DFT results

RPBE gives Ba₂GeSe₂TeS in Pm (remark: doubtful: it includes the strain energy of another functional's geometry) a mixing energy relative to Ba₂GeSe₂Te₂ and Ba₂GeSe₂S₂ in the P21/m structure of 10.00 meV per atom.